Relaxed structures from a DFT study of interstitial B near the interface of SiO2 on Si3N4

They can include metastable forms and reference structures, such as a clean host or a free molecule. Learned potentials proposed many of the starting structures, and made any amorphous part.

A periodic cell (BH11N81O75Si97, charge -3), relaxed in r2SCAN:
265
Lattice="11.3 0 0 0 11.3 0 0.0291 0.0511 25.4063" pbc="T T T"
O 6.215 10.128 0.141
N 1.694 6.428 0.338
Si 6.835 8.625 0.277
Si 3.161 9.699 0.333
O 10.508 10.589 0.259
N 10.645 7.853 0.42
O 8.727 6.068 0.583
Si 9.582 2.347 0.653
N 4.123 8.354 0.849
O 11.067 2.973 0.883
O 4.854 5.969 0.934
N 1.616 9.227 0.883
Si 1.116 2.025 1.013
N 3.712 11.125 1.085
Si 6.021 4.874 1.233
N 8.269 3.149 1.336
Si 5.455 10.921 1.284
Si 3.414 3.85 1.384
Si 9.903 6.654 1.477
N 6.221 1.06 1.573
N 9.219 0.89 1.725
O 2.502 2.538 1.659
N 5.017 3.537 1.798
Si 10.577 11.138 1.824
N 6.602 7.962 1.858
Si 7.735 1.617 2.046
N 11.101 5.52 2.028
Si 1.428 6.125 1.977
N 0.623 0.891 2.167
N 2.615 4.986 2.356
Si 4.993 8.397 2.39
N 7.008 5.297 2.602
Si 1.245 9.154 2.597
Si 5.466 2.144 2.726
N 10.924 9.782 2.815
N 5.166 10.039 2.792
Si 7.966 3.902 2.864
Si 3.701 10.967 2.873
Si 7.374 6.958 3.029
N 9.123 7.166 3.005
H 10.195 9.097 2.989
N 1.441 7.508 3.113
N 7.031 2.511 3.42
Si 10.916 4.633 3.496
H 3.655 6.806 3.478
N 2.331 10.147 3.523
N 4.271 1.179 3.557
N 0.812 3.433 3.746
N 4.374 7.478 3.709
Si 0.639 1.702 3.792
N 9.42 3.873 3.796
Si 2.341 4.256 3.876
H 9.67 1.912 4.125
N 10.393 1.268 4.413
Si 9.656 6.759 4.631
N 6.807 7.44 4.638
N 3.535 3.469 4.715
N 11.145 5.997 4.683
N 1.894 1.135 4.835
Si 1.376 6.85 4.791
Si 3.471 1.834 4.949
N 2.41 5.568 4.895
Si 1.849 10.72 5.111
N 8.448 5.599 5.238
Si 5.211 7.21 5.191
H 7.367 2.477 5.286
Si 8.996 4.037 5.522
N 0.273 10.437 5.686
Si 10.226 0.355 5.8
N 9.251 7.842 5.919
N 8.031 2.723 6.027
N 4.894 5.685 5.994
Si 7.762 6.907 5.985
Si 3.422 4.733 6.104
N 1.823 7.724 6.237
N 3.046 10.193 6.271
N 8.856 10.752 6.326
H 10.949 4.863 6.362
N 4.12 1.567 6.522
H 5.52 10.703 6.513
N 5.019 8.303 6.577
N 10.223 4.219 6.658
Si 3.312 8.557 6.819
Si 9.24 9.158 6.954
Si 4.254 11.229 7.013
N 10.722 0.913 7.311
Si 5.775 5.319 7.436
Si 0.324 10.685 7.388
Si 4.331 3.044 7.484
N 2.206 5.191 7.474
N 6.98 6.623 7.457
Si 7.399 2.539 7.632
N 6.045 3.6 7.684
Si 1.8 6.798 7.772
N 7.639 9.224 7.787
Si 7.888 10.97 7.809
Si 6.276 8.19 7.875
N 6.726 0.958 8.03
N 10.729 9.348 7.998
N 1.592 0.233 8.175
Si 10.27 3.797 8.277
N 0.602 3.166 8.365
N 3.123 7.736 8.357
Si 0.5 1.513 8.454
N 8.904 2.766 8.563
Si 2.008 4.045 8.72
N 4.172 11.059 8.754
N 3.345 3.018 8.942
N 4.876 5.588 8.859
N 0.575 7.014 9.006
N 8.858 11.217 9.208
Si 0.239 8.667 9.332
Si 5.596 0.56 9.428
Si 4.252 7.04 9.456
N 5.557 8.184 9.483
Si 2.568 11.066 9.483
Si 9.368 1.51 9.636
H 5.158 4.936 9.579
N 10.229 4.888 9.603
N 1.693 9.609 9.911
N 11.042 1.274 10.009
H 9.324 5.007 10.032
N 1.69 4.826 10.248
Si 0.253 5.769 10.222
N 6.482 10.63 10.273
N 5.205 1.737 10.474
Si 3.67 2.292 10.515
N 2.343 1.059 10.721
Si 8.028 11.194 10.69
Si 5.846 9.176 10.84
N 10.899 8.746 10.927
N 8.42 1.591 11.046
H 8.798 7.101 11.047
N 3.822 6.521 11.06
Si 0.656 0.897 11.386
Si 2.894 5.044 11.428
Si 1.173 9.261 11.498
N 3.632 3.536 11.792
Si 9.981 7.586 11.772
N 11.156 6.291 11.865
N 4.445 9.215 11.932
O 6.999 8.733 11.956
N 8.701 10.741 12.245
Si 3.754 7.67 12.324
N 0.936 10.705 12.335
Si 9.089 1.151 12.524
N 2.027 8.06 12.452
N 10.777 1.608 12.63
O 5.702 4.754 12.877
O 2.212 5.473 12.862
Si 1.128 6.664 12.967
Si 7.425 9.934 13.002
N 6.093 11.068 13.081
Si 4.61 3.558 13.221
N 9.645 8.205 13.334
Si 4.596 10.275 13.325
H 10.15 9.075 13.474
O 3.258 11.166 13.592
O 5.492 2.29 13.662
N 4.7 7.053 13.738
O 8.101 1.585 13.77
Si 1.693 10.765 13.846
Si 6.065 5.974 13.868
O 7.518 6.76 13.894
Si 6.539 1.145 13.995
O 1.405 2.947 14.04
Si 0.181 1.905 14.121
Si 8.456 7.961 14.526
O 3.721 3.781 14.627
O 0.802 6.924 14.553
O 0.858 0.541 14.696
N 7.585 9.437 14.66
O 1.559 9.451 14.756
N 4.844 9.534 14.903
O 10.454 2.426 15.238
Si 4.548 7.895 15.232
Si 2.361 3.239 15.326
O 6.254 5.148 15.27
O 6.393 0.515 15.513
Si 1.56 8.023 15.485
Si 6.289 10.17 15.616
O 3.079 7.583 15.818
O 9.174 7.758 15.966
O 2.51 1.845 16.222
O 1.553 4.308 16.285
O 5.66 7.359 16.324
Si 6.385 5.932 16.666
Si 10.353 2.075 16.806
O 10.572 5.739 16.777
O 0.892 8.209 16.939
O 8.823 1.636 16.994
Si 9.369 6.732 17.195
O 6.171 9.869 17.218
O 0.153 0.992 17.271
Si 0.343 4.656 17.328
O 7.888 6.049 17.28
Si 1.763 0.898 17.369
O 2.002 10.569 17.521
O 10.711 3.382 17.67
O 5.56 5.057 17.701
Si 1.299 9.226 18.149
Si 8.053 1.708 18.405
O 4.788 2.764 18.395
O 6.887 0.648 18.536
O 7.389 3.179 18.581
O 9.761 7.392 18.632
Si 5.883 10.716 18.569
O 4.437 0.122 18.733
O 2.359 1.575 18.726
Si 5.926 3.874 18.727
O 0.985 5.146 18.711
O 11.165 9.609 18.811
Si 3.927 1.611 19.138
O 2.248 8.408 19.215
O 9.185 1.218 19.437
Si 10.045 8.697 19.566
O 8.601 9.385 19.78
O 6.091 9.801 19.89
O 5.916 4.637 20.137
O 4.029 6.562 20.22
Si 1.044 4.908 20.314
Si 2.678 7.442 20.478
O 2.187 3.799 20.608
O 4.102 2.012 20.694
Si 7.415 9.776 20.835
O 10.943 4.358 20.907
O 1.502 6.378 20.86
Si 9.13 0.808 21.004
Si 5.044 5.604 21.097
O 10.657 8.509 21.068
O 7.756 11.289 21.348
O 10.329 11.11 21.386
Si 3.387 3.21 21.525
O 9.277 2.228 21.689
O 2.989 8.389 21.763
O 4.236 4.51 21.977
O 5.962 6.537 21.998
Si 10.354 3.379 22.126
O 7.25 8.773 22.075
Si 10.884 9.777 22.096
O 1.153 10.136 22.306
O 0.328 2.493 22.627
O 2.92 2.483 22.867
O 7.907 4.315 23.013
Si 6.866 7.449 22.979
Si 2.218 9.12 22.977
B 9.185 4.243 23.415
O 8.189 6.762 23.547
O 10.124 9.416 23.465
Si 1.544 2.88 23.591
O 1.485 4.563 23.669
O 1.257 8.09 23.785
O 3.641 6.518 24.039
O 3.195 9.791 24.081
N 6.032 7.802 24.436
Si 8.227 5.383 24.543
Si 2.489 5.478 24.594
H 9.465 1.992 24.655
O 1.479 1.871 24.854
Si 9.919 9.262 25.068
O 3.301 4.232 25.229
O 6.771 4.892 25.195
Si 4.649 7.154 25.187
Si 1.003 7.958 25.383
O 8.385 9.02 25.369

A periodic cell (BH11N81O75Si97, charge -1), relaxed in r2SCAN:
265
Lattice="11.3 0 0 0 11.3 0 0.0291 0.0511 25.4063" pbc="T T T"
O 0.989 3.788 0.116
O 6.143 10.188 0.094
Si 6.829 8.702 0.236
O 8.863 5.994 0.329
N 1.784 6.491 0.295
Si 3.115 9.672 0.292
O 10.419 10.642 0.306
N 10.643 7.871 0.355
B 11.127 4.258 0.611
Si 9.803 2.928 0.683
O 4.983 6.02 0.821
N 4.146 8.407 0.823
N 1.582 9.257 0.834
Si 1.966 1.161 0.973
Si 6.074 4.85 1.086
N 3.465 11.216 1.111
Si 5.416 11.016 1.235
N 8.237 3 1.313
Si 3.45 3.823 1.254
Si 9.914 6.662 1.36
N 6.165 1.131 1.513
O 2.808 2.38 1.589
N 5.058 3.595 1.733
N 11.152 5.378 1.746
N 6.626 8.019 1.825
Si 1.528 6.115 1.915
Si 10.491 11.123 1.889
N 0.701 0.833 2.119
Si 7.771 1.481 2.074
N 8.989 0.427 2.278
N 2.618 4.88 2.287
N 7.092 5.288 2.414
Si 5.02 8.437 2.357
Si 1.249 9.149 2.552
Si 5.467 2.2 2.69
Si 10.808 3.828 2.742
N 5.12 10.112 2.686
Si 7.916 3.833 2.816
N 10.972 9.744 2.817
Si 7.407 6.925 2.931
N 9.165 7.095 2.872
N 1.469 7.493 2.994
Si 3.706 11.009 2.98
H 10.238 9.095 3.071
N 6.984 2.503 3.419
H 3.554 7.032 3.505
N 2.363 10.101 3.533
N 4.284 1.253 3.64
N 0.87 3.305 3.626
H 9.732 1.159 3.726
N 9.411 3.79 3.664
N 4.402 7.546 3.693
Si 0.749 1.585 3.755
Si 2.275 4.247 3.84
N 10.507 1.233 4.408
Si 9.733 6.709 4.53
N 6.827 7.331 4.547
N 2.456 5.693 4.68
Si 1.365 6.947 4.726
N 11.226 6.198 4.796
N 1.966 1.076 4.894
N 3.338 3.508 4.983
Si 3.5 1.856 5.113
N 8.507 5.53 5.097
Si 5.258 7.196 5.147
Si 1.899 10.655 5.127
H 7.462 2.443 5.174
Si 9.121 3.983 5.38
N 0.346 10.337 5.701
Si 10.323 0.288 5.758
N 9.204 7.817 5.803
N 8.109 2.71 5.931
Si 3.312 4.989 5.918
Si 7.814 6.809 5.882
N 4.884 5.648 5.999
H 10.934 4.975 6.214
N 1.987 7.72 6.197
N 3.137 10.15 6.231
N 8.949 10.689 6.278
H 5.601 10.695 6.414
N 10.302 4.234 6.546
N 5.127 8.271 6.549
N 4.194 1.548 6.681
Si 3.43 8.533 6.806
Si 9.295 9.075 6.878
Si 4.327 11.148 6.961
N 10.787 0.858 7.281
N 2.32 5.184 7.359
Si 5.82 5.268 7.414
N 7.036 6.541 7.374
Si 0.37 10.623 7.39
Si 7.517 2.5 7.513
N 6.101 3.545 7.636
Si 1.889 6.815 7.719
Si 8.023 10.908 7.75
Si 6.384 8.128 7.846
N 7.729 9.178 7.776
N 6.836 0.883 7.916
N 10.76 9.284 7.97
N 1.661 0.191 8.147
Si 4.716 2.559 8.083
Si 10.32 3.804 8.159
N 0.647 3.152 8.259
N 3.225 7.703 8.341
Si 0.573 1.492 8.391
N 8.979 2.738 8.476
Si 2.004 4.074 8.613
N 4.26 10.851 8.693
N 4.945 5.541 8.846
N 3.312 3.101 8.885
N 0.644 6.969 8.934
Si 5.707 0.382 9.233
N 8.919 11.201 9.19
Si 0.266 8.608 9.298
Si 4.346 7.014 9.444
Si 2.634 10.964 9.431
N 10.27 4.878 9.511
N 5.674 8.138 9.47
Si 9.441 1.505 9.584
H 5.325 4.976 9.598
N 5.138 1.868 9.713
N 1.725 9.551 9.874
N 11.126 1.289 9.964
H 9.396 4.867 10.016
N 1.741 4.833 10.155
Si 0.282 5.748 10.171
N 6.51 10.661 10.303
Si 3.604 2.3 10.414
N 2.453 0.993 10.668
Si 8.095 11.204 10.675
Si 5.912 9.145 10.836
N 10.928 8.69 10.894
N 8.475 1.61 10.986
N 3.9 6.492 11.039
H 8.816 7.053 11.037
Si 2.952 5.024 11.346
Si 0.685 0.875 11.364
Si 1.197 9.22 11.466
N 3.689 3.476 11.72
N 11.19 6.25 11.82
Si 9.997 7.541 11.762
O 7.08 8.757 11.938
N 4.504 9.181 11.906
N 8.737 10.78 12.241
Si 3.791 7.646 12.311
N 0.97 10.687 12.278
N 2.062 8.018 12.4
Si 9.113 1.196 12.497
N 10.819 1.615 12.601
O 2.253 5.415 12.777
O 5.624 4.742 12.938
Si 1.172 6.614 12.923
Si 7.47 9.957 13.008
N 6.116 11.078 13.039
Si 4.54 3.543 13.265
N 9.634 8.161 13.323
Si 4.64 10.252 13.306
H 10.212 8.973 13.525
O 3.293 11.137 13.518
O 5.425 2.252 13.612
O 8.064 1.657 13.682
N 4.675 7.06 13.757
Si 1.73 10.759 13.797
Si 6.026 5.969 13.915
O 7.474 6.758 13.892
Si 6.533 1.159 13.964
Si 0.146 1.9 14.142
O 1.209 3.107 14.227
O 0.85 6.886 14.506
Si 8.431 7.947 14.523
O 0.965 0.587 14.629
O 3.62 3.751 14.637
O 1.54 9.437 14.678
N 7.593 9.454 14.663
N 4.867 9.553 14.894
O 10.276 2.166 15.204
Si 4.534 7.926 15.246
O 6.213 5.166 15.325
O 6.414 0.543 15.48
Si 2.267 3.307 15.454
Si 1.544 8.026 15.452
Si 6.294 10.204 15.643
O 3.064 7.634 15.833
O 9.127 7.745 15.966
O 2.446 1.892 16.288
O 5.646 7.404 16.34
O 1.554 4.381 16.494
Si 6.331 5.963 16.724
Si 10.257 1.987 16.804
O 10.524 5.788 16.864
O 0.826 8.25 16.874
O 8.757 1.558 17.153
Si 9.307 6.777 17.247
O 0.099 0.955 17.272
O 7.826 6.089 17.348
O 6.112 9.991 17.255
Si 1.708 0.908 17.41
Si 0.233 4.662 17.448
O 10.598 3.359 17.547
O 1.991 10.583 17.5
O 5.449 5.114 17.739
Si 1.228 9.256 18.098
Si 7.971 1.811 18.534
O 4.641 2.832 18.559
O 7.261 3.266 18.564
Si 5.81 10.807 18.636
O 6.838 0.719 18.697
O 9.663 7.51 18.66
O 11.098 9.704 18.727
O 4.366 0.205 18.841
O 2.234 1.58 18.789
Si 5.798 3.939 18.783
O 0.603 5.062 18.95
O 2.102 8.396 19.185
Si 3.777 1.662 19.283
Si 9.982 8.847 19.539
O 9.052 1.548 19.697
O 8.565 9.589 19.759
O 6.037 9.863 19.938
O 5.823 4.705 20.196
O 3.811 6.522 20.201
Si 2.501 7.457 20.473
Si 0.765 4.954 20.566
O 3.817 2.049 20.847
O 1.875 3.804 20.774
Si 7.381 9.878 20.846
O 1.294 6.461 20.928
O 10.606 8.729 21.042
Si 4.84 5.62 21.101
Si 9.009 1.004 21.22
O 10.677 4.514 21.332
O 7.692 0.058 21.474
O 10.276 0.053 21.519
Si 3.087 3.248 21.696
O 2.9 8.453 21.704
O 4.071 4.513 21.992
O 5.735 6.625 21.972
O 7.262 8.773 22.018
O 9.049 2.371 22.068
Si 10.851 9.962 22.103
O 1.131 10.262 22.315
Si 10.07 3.556 22.53
Si 6.763 7.474 22.869
Si 2.176 9.197 22.931
O 2.623 2.554 23.05
O 8.033 6.545 23.248
O 11.271 2.789 23.255
O 1.616 4.799 23.43
O 10.122 9.508 23.466
O 9.17 4.36 23.617
O 1.232 8.154 23.742
Si 1.381 3.037 24.026
O 3.69 6.649 23.978
O 3.186 9.826 24.059
Si 8.226 5.408 24.394
N 6.085 7.851 24.394
Si 2.557 5.555 24.474
O 1.532 1.518 24.898
O 6.842 4.787 25.006
O 3.443 4.326 25.121
Si 4.688 7.219 25.127
Si 9.912 9.33 25.056
Si 1.004 7.969 25.328
O 8.374 9.012 25.292
H 10.149 1.75 25.369

A periodic cell (BH11N81O75Si97, charge -1), relaxed in r2SCAN:
265
Lattice="11.3 0 0 0 11.3 0 0.0291 0.0511 25.4063" pbc="T T T"
O 6.3 10.134 0.116
Si 9.493 3.147 0.207
Si 6.88 8.624 0.239
O 0.905 3.371 0.346
O 8.879 6.021 0.323
N 1.802 6.485 0.324
Si 3.215 9.731 0.288
O 10.361 10.671 0.311
N 10.7 7.898 0.373
N 4.193 8.387 0.815
N 1.658 9.289 0.815
Si 1.405 1.805 0.949
B 11.03 4.004 0.937
O 4.927 5.971 0.862
N 3.769 11.123 1.085
Si 6.035 4.834 1.159
N 8.197 3.02 1.265
Si 3.442 3.767 1.33
Si 5.513 10.93 1.256
Si 9.95 6.697 1.368
N 6.206 1.093 1.514
O 2.777 2.314 1.633
N 5.049 3.558 1.783
N 11.147 5.438 1.781
N 6.655 7.954 1.818
Si 1.518 6.127 1.942
Si 10.442 11.155 1.896
N 0.487 1.035 2.135
Si 7.783 1.477 2.052
N 8.949 0.397 2.327
N 2.577 4.849 2.31
N 7.098 5.275 2.437
Si 5.061 8.428 2.372
Si 1.303 9.189 2.521
Si 5.5 2.142 2.696
Si 7.931 3.82 2.797
Si 10.848 3.962 2.843
N 11.026 9.797 2.793
N 5.244 10.066 2.781
N 9.181 7.1 2.883
Si 3.785 11.004 2.886
Si 7.43 6.911 2.954
N 1.49 7.524 3.002
H 10.307 9.161 3.113
N 7.022 2.494 3.403
H 3.611 6.955 3.497
N 2.393 10.169 3.475
N 4.318 1.238 3.647
N 9.411 3.766 3.655
N 4.429 7.511 3.693
H 9.702 1.15 3.763
Si 0.687 1.647 3.831
N 0.849 3.362 3.767
Si 2.282 4.26 3.891
N 10.456 1.262 4.468
Si 9.757 6.707 4.539
N 6.852 7.326 4.568
N 2.492 5.716 4.7
Si 1.386 6.963 4.729
N 11.253 6.186 4.783
N 1.958 1.103 4.888
N 3.365 3.514 5
Si 3.517 1.853 5.095
N 8.533 5.525 5.099
Si 1.92 10.677 5.083
H 7.453 2.434 5.168
Si 5.277 7.192 5.154
Si 9.114 3.964 5.377
N 0.368 10.343 5.684
Si 10.318 0.273 5.78
N 9.232 7.801 5.825
N 8.088 2.71 5.933
Si 3.339 4.993 5.936
Si 7.837 6.796 5.897
N 4.909 5.646 6.016
H 10.947 4.939 6.203
N 1.984 7.729 6.211
N 3.143 10.152 6.209
N 8.952 10.669 6.293
H 5.612 10.69 6.415
N 10.306 4.207 6.537
N 5.136 8.266 6.56
N 4.197 1.544 6.681
Si 3.436 8.539 6.805
Si 9.309 9.062 6.896
Si 4.334 11.144 6.95
N 10.796 0.836 7.297
N 2.33 5.184 7.368
Si 5.835 5.26 7.43
N 7.055 6.529 7.39
Si 0.402 10.611 7.376
Si 7.516 2.489 7.517
N 6.104 3.536 7.656
Si 1.895 6.817 7.725
N 7.741 9.161 7.795
Si 8.027 10.892 7.761
N 6.843 0.87 7.925
Si 6.392 8.116 7.855
N 10.784 9.28 7.968
Si 4.715 2.549 8.084
N 1.677 0.185 8.15
Si 10.326 3.787 8.151
N 0.654 3.14 8.259
N 3.231 7.707 8.347
Si 0.583 1.479 8.397
N 8.985 2.723 8.47
Si 2.007 4.068 8.615
N 4.265 10.839 8.689
N 3.316 3.099 8.894
N 4.952 5.538 8.857
N 0.652 6.967 8.944
Si 5.708 0.371 9.234
N 8.926 11.187 9.201
Si 0.276 8.606 9.303
Si 4.348 7.012 9.449
Si 2.646 10.956 9.435
N 10.276 4.865 9.502
N 5.679 8.131 9.481
Si 9.447 1.494 9.582
H 5.325 4.973 9.612
N 5.136 1.855 9.719
N 1.732 9.548 9.886
N 11.131 1.284 9.969
H 9.383 4.902 9.971
N 1.738 4.824 10.16
Si 0.281 5.741 10.169
N 6.51 10.657 10.313
Si 3.606 2.293 10.419
N 2.456 0.986 10.677
Si 8.095 11.201 10.68
Si 5.914 9.14 10.844
N 10.928 8.69 10.898
N 8.476 1.608 10.982
N 3.896 6.489 11.046
H 8.814 7.054 11.033
Si 2.948 5.018 11.349
Si 0.687 0.874 11.368
Si 1.195 9.22 11.472
N 3.68 3.468 11.732
N 11.186 6.246 11.819
Si 9.995 7.54 11.76
N 4.505 9.175 11.917
O 7.08 8.757 11.952
Si 3.785 7.643 12.317
N 0.962 10.688 12.285
N 8.733 10.787 12.253
N 2.057 8.018 12.412
Si 9.104 1.204 12.498
N 10.815 1.62 12.607
O 2.247 5.41 12.781
Si 1.166 6.61 12.923
O 5.604 4.735 12.967
Si 7.466 9.963 13.016
N 6.109 11.08 13.049
Si 4.513 3.539 13.284
N 9.629 8.154 13.325
Si 4.638 10.248 13.314
H 10.202 8.97 13.525
O 3.288 11.126 13.527
O 5.395 2.248 13.647
O 8.043 1.675 13.671
N 4.664 7.06 13.773
Si 1.723 10.759 13.8
Si 6.012 5.967 13.933
O 7.463 6.753 13.908
Si 6.521 1.163 13.971
Si 0.124 1.898 14.153
O 1.138 3.143 14.294
O 0.843 6.878 14.508
Si 8.424 7.945 14.525
O 0.98 0.605 14.628
O 3.58 3.75 14.653
O 1.511 9.442 14.686
N 7.591 9.454 14.67
N 4.867 9.557 14.909
O 10.227 2.097 15.206
O 6.198 5.171 15.35
Si 4.523 7.932 15.258
Si 1.527 8.026 15.449
O 6.42 0.545 15.489
Si 2.235 3.318 15.489
Si 6.297 10.206 15.652
O 3.048 7.648 15.841
O 9.117 7.747 15.972
O 2.426 1.893 16.302
O 5.625 7.41 16.363
O 1.543 4.379 16.568
Si 6.317 5.975 16.743
Si 10.225 1.955 16.806
O 10.502 5.787 16.875
O 0.801 8.241 16.87
O 8.736 1.52 17.194
O 0.079 0.943 17.284
Si 9.294 6.787 17.256
O 6.13 9.996 17.27
Si 1.687 0.895 17.406
O 7.811 6.104 17.371
O 10.554 3.344 17.522
Si 0.186 4.65 17.474
O 1.977 10.57 17.497
O 5.444 5.124 17.767
Si 1.201 9.25 18.091
O 4.635 2.801 18.492
Si 7.954 1.803 18.57
O 7.247 3.261 18.585
O 9.658 7.516 18.673
O 11.074 9.719 18.711
Si 5.809 10.791 18.657
O 4.356 0.181 18.847
O 6.819 0.717 18.76
O 2.219 1.56 18.787
Si 5.773 3.918 18.777
O 0.46 5.038 19.008
Si 3.77 1.65 19.244
O 2.046 8.377 19.191
Si 9.977 8.86 19.543
O 9.029 1.558 19.745
O 8.557 9.591 19.771
O 6.029 9.843 19.961
O 5.741 4.639 20.216
O 3.759 6.504 20.173
Si 2.46 7.447 20.479
Si 0.669 4.963 20.613
O 3.804 2.095 20.793
O 1.748 3.785 20.819
Si 7.376 9.843 20.868
O 1.254 6.447 20.962
O 10.616 8.76 21.04
Si 4.777 5.606 21.087
Si 8.985 0.988 21.258
O 10.581 4.57 21.459
O 7.69 11.318 21.518
O 10.284 0.084 21.561
Si 3.031 3.243 21.653
O 2.896 8.431 21.697
O 5.699 6.599 21.945
O 3.953 4.542 21.986
O 7.276 8.704 22.015
O 8.975 2.375 22.109
Si 10.88 9.981 22.115
O 1.163 10.262 22.313
Si 10.016 3.52 22.584
Si 6.751 7.406 22.854
Si 2.21 9.197 22.943
O 2.591 2.52 22.992
O 8.012 6.391 23.164
O 11.224 2.753 23.268
O 10.161 9.516 23.473
O 1.497 4.697 23.645
O 1.272 8.144 23.749
O 9.114 4.168 23.908
Si 1.372 2.951 23.995
O 3.699 6.557 24.001
O 3.255 9.799 24.033
N 6.12 7.747 24.403
Si 8.147 5.441 24.459
Si 2.55 5.511 24.552
O 1.522 1.425 24.82
H 9.761 1.876 25.019
O 6.79 4.803 25.055
Si 9.937 9.326 25.064
O 3.367 4.239 25.185
Si 4.687 7.178 25.156
O 8.426 8.854 25.229
Si 1.067 7.995 25.346
